Computed values

According to PBEsol, the (100) surface of In3Ag8 [C2/m, monoclinic] (13.5-Å-thick slab) has a γ_surf of 1.09 J m⁻².

At the r²SCAN level, the (0001) surface of hexagonal C40 TiSi2 (6.5-Å-thick slab) shows a γ_surf of 1.94 J m⁻².

According to HISS, the (10-10) surface of PdScP [P-62m, hexagonal] (11.3-Å-thick slab) (remark: doubtful: it includes the strain energy of another functional's geometry) has a γ_surf of 1.81 J m⁻².

At the PBEsol level, the (11-20) surface of InZnPS [R3m, rhombohedral] (4.0-Å-thick slab) shows a γ_surf of 0.45 J m⁻².

At the MACE-MPA-0 (machine-learned potential) level, the (100) surface of TaCuRb2S4 [Fddd, orthorhombic] (6.9-Å-thick slab) shows a γ_surf of 0.83 J m⁻².

According to LDA, the (10-10) surface of PbCa2Br6 [P-31m, trigonal] (6.3-Å-thick slab) (remark: doubtful: it includes the strain energy of another functional's geometry) has a γ_surf of 0.47 J m⁻².

According to PBEsol, the (010) surface of Sr2PdGe2 [C2/m] (6.6 Å film) has a γ_surf of 0.93 J m⁻².

At the Stillinger-Weber (force field) level, the (010) surface of Cd2ZnS2Te [Cm] (8.3 Å film) shows a γ_surf of 0.79 J m⁻².

According to PET-OMat-S (machine-learned potential), the (100) surface of Ba2HgAsBi [Cmc2_1, orthorhombic] (4.8-Å-thick slab) has a γ_surf of 0.44 J m⁻².

According to SG4, the (100) surface of Ti5Pd [Cmmm] (4.4 Å film) (remark: doubtful: it includes the strain energy of another functional's geometry) has a γ_surf of 1.98 J m⁻².

According to r²SCAN, the (100) surface of InAg3Ca [I4mm, tetragonal] (4.1-Å-thick slab) has a γ_surf of 0.78 J m⁻².

At the HSE06 level, the (10-10) surface of CuZr6Te2 [P-62m, hexagonal] (13.1-Å-thick slab) (remark: doubtful: it includes the strain energy of another functional's geometry) shows a γ_surf of 1.47 J m⁻².